Simulation summary

elementary step CH3CHCHC(CH3)O* + * → CH3CCHC(CH3)O* + H* on Mo(110)
functional: r2SCAN+rVV10//rev-vdW-DF2
remark: the same calculation in rev-vdW-DF2 missed its lab check
activation energy from the adsorbed reactant: 0.34 eV
apparent activation energy relative to the gas-phase reactant: -3.08 eV

CH3OH* dissociation to CH2OH* and H* on the PhEt-covered Ru(10-15) surface (1.8 PhEt/nm²), 1.69 nm² cell, PhEt: ethylbenzene
functional: r2SCAN+rVV10//rev-vdW-DF2
remark: the same calculation in rev-vdW-DF2 missed its lab check on clean surfaces' barriers
activation energy from the adsorbed reactant: 0.47 eV
activation barrier for the back reaction starting from separately adsorbed products: 0.85 eV